DFT results

ZrTiSn2Te8 in P2/m / PBE+D3(BJ) / ⟨dNN⟩ (Te site, 3-fold coordination) 2.900 Å
In3GaTe4 in Cm / PBE+D3(BJ) / ⟨dNN⟩ (Te site, 3-fold coordination) 2.819 Å